AuNiB (Pmn2$_{1}$, #31) by SevenNet-l3i5 (machine-learned potential) (remark: doubtful: it relaxed to a cell whose proportions differ from the given one's by over 8%) -> formation energy per atom 0.1 eV per atom
PbSi$_{3}$C$_{2}$Ge$_{2}$ (R3m, #160) by PET-OMat-S (machine-learned potential) (remark: doubtful: it includes the strain energy of another functional's geometry) -> formation energy per atom 0.2 eV per atom
YCr$_{2}$B$_{6}$ (Immm, #71) by MS2 (remark: doubtful: it includes the strain energy of another functional's geometry) -> formation energy per atom -0.5 eV per atom
CuCr2O4 (Fd-3m) by PBE+U -> formation energy per atom -1.9 eV per atom [measured: CuCr2O4 (tetragonal, I41/amd): formation enthalpy = -1293.3 kJ/mol (298 K)]
hexagonal tantalum disilicide by DFT-PBEsol -> formation energy per atom -0.6 eV per atom [measured: formation enthalpy = -0.411 eV/atom (298 K)]
KScTi$_{2}$O$_{6}$ (P4/mmm, #123) by revTPSS (remark: doubtful: it includes the strain energy of another functional's geometry) -> formation energy per atom -2.8 eV per atom
TiReS$_{2}$Se$_{2}$ (P$\bar{6}$m2, #187) by DFT (LDA) -> formation energy per atom -0.7 eV per atom
Ti8Mo4CN3 (P-3m1) by DFT-PBEsol -> formation energy per atom -0.8 eV per atom